CdGa4Sb4Se in Imm2, No. 44 was studied in r²SCAN with spin-orbit coupling, where its r2SCAN spin splitting at the valence band maximum equals 36 meV, its r2SCAN k-linear spin-splitting coefficient at the VBM equals 3.54 eV Å, its Rashba contribution to the spin texture at the valence band edge (r2SCAN) equals 73 %, its fraction of the valence-band-edge spin texture along a single axis (r2SCAN) equals 94 % and its r²SCAN-calculated overall uniaxial share of spin polarisation at the valence band edge equals 85 %.